Calculated properties

Calculations on a near-interface oxygen vacancy in the a-Al2O3/SnO(001) stack (3.8 Å into the amorphous Al2O3 from interface 2, at a site bonded to 3 Al) with r²SCAN+rVV10 (remark: one site in one model; shallow levels aren't counted) yield a charge state stable throughout the band gap of SnO of 0.00 e.

With RPBE//rev-vdW-DF2, we obtain for the reaction Ni(iPr-amd)2* → Ni(CH3CH(CH3)NC(CH2)NCH(CH3)CH3)(iPr-amd)* + H* on Ni/Si-terminated NiSi(111) precovered with 0.6 iPr-amd per nm² (1.54 nm² cell, iPr-amd: N,N'-diisopropylacetamidinate) (remark: the clean surface was searched harder than the layer; it binds differently on the clean surface) a TS energy shift, covered minus clean surface, gas-referenced of 1.80 eV.

With DFT (r2SCAN), we obtain for the O atom (of those within 4 Å) whose 1s level changes most at an O vacancy (charge 0) in amorphous multicomponent oxide with In, Ga and Zn cations in a mole ratio of 5:1:6 (remark: such values missed their lab check; a learned potential made the glass; some sites may ionize in a larger cell; some sites include a lasting rearrangement of the glass) an average magnitude of C_Q = e²qQ/h for ¹⁷O across 26 sites of 2.95 MHz, a smallest absolute ¹⁷O quadrupole coupling constant C_Q among 26 sites of 0.79 MHz, a maximum magnitude of the ¹⁷O quadrupolar coupling constant C_Q over 26 sites of 6.10 MHz, a 1σ spread in the magnitude of C_Q(¹⁷O) across 26 sites of 1.33 MHz, a mean magnitude of the ¹⁷O quadrupolar coupling constant C_Q over the 3 sites coordinated by 1 Ga and 3 Zn of 2.03 MHz and a mean magnitude of the nuclear quadrupole coupling constant C_Q of ¹⁷O over the 3 sites bonded to 2 In, 1 Ga and 1 Zn of 2.34 MHz.

Calculations on AP-bilayer GaTe of the GaSe type in AbbA CbbC stacking (sites lettered from the bottom, anions in capitals) with r²SCAN+rVV10 yield a d_int (distance between the layers' facing atomic planes) of 3.537 Å, an in-plane rigid-layer mode frequency of 12.0 cm⁻¹ and a LB mode frequency (rigid-layer approximation) of 19.6 cm⁻¹.

With PBEsol on r²SCAN geometries, we obtain for iron at the carbon position in tungsten carbide (WC) (P-6m2, hexagonal) (remark: not checked against measurements) a Fe impurity formation energy, referenced to bulk Fe and diamond of 6.42 eV.

Calculations on an O atom (neighbours Ga at 1.91 Å (which has 4 O), Zn at 2.10 Å (4 O), Zn at 2.17 Å (4 O), In at 2.26 Å (5 O); 2.95 Å from the defect) at interstitial H (charge -1; as H on metal; nearest metals Zn at 1.7 Å, Zn at 1.8 Å, Zn at 1.9 Å, Ga at 3.5 Å and In at 3.5 Å) in amorphous multicomponent oxide with In, Ga and Zn cations in a mole ratio of 2:1:3 with LAK on r²SCAN geometries (remark: such values missed their lab check; a learned potential made the glass; usually not the lowest form at this charge; includes a lasting rearrangement of the glass; the sign means little, as η is near 1) yield a ¹⁷O C_Q of -3.35 MHz and an EFG asymmetry parameter η of 0.84.

Calculations on the reaction Mn* + PF3(g) → Mn(PF3)* at a top Mn atom (originally bonded to 5 Cl) on MnCl2(10-14) (1.58 nm² cell) with ωB97M-V//r²SCAN+rVV10 (remark: not checked against measurements) yield a ligand-uptake reaction energy of -0.39 eV.

With DFT-PBEsol, we obtain for Al- and P-codoped o-HfO2 (Pca2₁), Al at 3.12% and P at 3.12% of the cation sublattice (stress-free, one quasi-random Hf30AlPO64 cell, uniform polarization reversal with the polar and spacer layers swapping roles) (remark: not checked against measurements; a more distorted form of the stress-free polar phase is lower) a ΔE between final and initial polarization states, E_final − E_initial, with dopants kept on their original sites of -13.0 meV per formula unit and a P_s along c (ΔP/2) of 45.1 μC/cm2.

With G0W0@ωB97X-D3(BJ)//ωB97X-D3(BJ), we obtain for gaseous Co(NO) (name: nitrosylcobalt) (remark: not checked against measurements; a ground state's spin is unsure; spin-contaminated; lacks the spin-orbit correction) an E_B of occupied level 13 (numbered from the HOMO, degenerate levels grouped) of 15.8 eV, an E_B of occupied level 14 (numbered from the HOMO, degenerate levels grouped) of 15.8 eV, an E_B of occupied level 15 (numbered from the HOMO, degenerate levels grouped) of 16.4 eV, an E_B of occupied level 16 (numbered from the HOMO, degenerate levels grouped) of 20.0 eV, an E_B of occupied level 17 (numbered from the HOMO, degenerate levels grouped) of 21.9 eV and an E_B of occupied level 18 (numbered from the HOMO, degenerate levels grouped) of 33.5 eV.

Calculations on the nitrogen–vacancy complex (N(O)–V(Al)) in theta-Al2O3 (charge +3, spin 1/2, on the Al site with 4 O at a mean 1.77 Å and the O site with 3 Al at a mean 1.83 Å, about Cs symmetry, nucleus: O with 3 Al at 1.78 to 1.86 Å, 3.75 Å from the atom with the most spin) with hybrid DFT (HSE06) yield an isotropic ¹⁷O hyperfine constant A_iso of -6.14 MHz, an anisotropic ¹⁷O hyperfine coupling constant b (A∥ = a + 2b) of -1.64 MHz, a ¹⁷O NQCC of 3.64 MHz, an EFG asymmetry parameter η of 0.16, a Voronoi spin population of the atom of 0.009 electrons and a s-projected spin magnetization within the atom's PAW sphere of 0.001 electrons.

With LC-ωPBE-D3(BJ)/SMD//B3LYP-D4 with no outer waters, we obtain for the aqueous conversion of [Bi(C2O4)(OH)(H2O)3] (pentagonal pyramidal, singlet, ligand bound by 2 carboxyl O) to [Bi(C2O4)(OH)(H2O)2] (square pyramidal, singlet, ligand bound by 2 carboxyl O) (balanced by liquid water; ligand, in any protonation state: oxalate) (remark: not checked against measurements) a Gibbs energy change under standard-state conditions at 25 °C of -7.9 kJ/mol.

Calculations on a shorted capacitor of polar (Pca21) Hf0.5Zr0.5O2 (001) between Mo(110) electrodes (8 cation planes thick, ordered alloy, bcc Mo strained to fit the film, abrupt single-domain model, polarization counted from cubic fluorite, with Nb in place of the metal of the electrode's first plane at its top interface, at the top electrode) with TASK on r²SCAN+rVV10 geometries (remark: the same calculation in r2SCAN+rVV10 missed its lab check; includes any change in the interface's bonding) yield a ferroelectric modulation of the electron barrier height (polarisation away from minus towards the electrode) of -0.10 eV.

With binary-encounter-Bethe (BEB) theory on G0W0 levels//ωB97X-D3(BJ), we obtain for gaseous AlCl2(NH2) (name: amidodichloroaluminium) (remark: not checked against measurements) a Maxwellian electron-impact ionization rate coefficient at T_e = 2 eV of 2.1e-16 m³/s, a Maxwellian electron-impact ionization rate coefficient at T_e = 3 eV of 2.1e-15 m³/s, a Maxwellian electron-impact ionization rate coefficient at T_e = 5 eV of 1.5e-14 m³/s and a Maxwellian electron-impact ionization rate coefficient at T_e = 10 eV of 8.4e-14 m³/s.

Calculations on an ordered monolayer of the amine C4H11N (R-NH2 → RNH2*, R = butyl) on bare tetragonal SrTiO3(001), TiO2-ended (3.3 molecules per nm², 1 per cell) with r²SCAN+rVV10 on rev-vdW-DF2 geometries (remark: this kind of calculation missed its lab check; such changes were mostly too negative) yield a coating-induced work function change Δφ from the vacuum level shift under flat-band conditions of -2.11 eV.

Calculations on an H atom (of a hydroxyl; nearest O at 0.994 and 1.81 Å; its O has Ga at 2.03 Å (which has 5 O), Zn at 2.04 Å (4 O), In at 2.16 Å (6 O)) at interstitial H (charge +1; as a hydroxyl; nearest metals Zn at 2.4 Å, Ga at 2.5 Å, In at 2.7 Å, Zn at 2.8 Å and Zn at 2.9 Å) in amorphous multicomponent oxide with In, Ga and Zn cations in a mole ratio of 1:2:1 with HSE06 on r²SCAN geometries (remark: such values missed their lab check, which had only other elements; a learned potential made the glass) yield a NQCC C_Q for ²H of 0.211 MHz and an EFG asymmetry parameter η of 0.01.

Calculations on adsorbed Ta(CH3OH)(CH3O)3(NH2) on ε-TaN(10-11) (N termination) with rev-vdW-DF2 yield a net charge of the adsorbed species by Bader analysis of -0.21 e, a ΔΦ_ads at an area of 1.96 nm² per adsorbate of -0.84 eV and a harmonic ν_max of the adsorbate of 3450 cm⁻¹.